compound, case, functional, remark, adsorption energy before reaction (negative if bound) [eV], reaction energy (from the separated reactants to the product) [eV]
Si(110) with a single hydrogen atom chemisorbed on each first-layer silicon atom, "etch step (*Si)(*SiH)SiBr2 + HBr(g) → (*SiH)SiBr3 + *SiH (HBr breaking the Si-Si back bond; once the site has reacted with 1 HBr), 1.25 nm² cell", HSE06-D3(BJ)//r2SCAN+rVV10 with a ωB97M-V cluster correction, not checked against measurements, -0.25, -2.18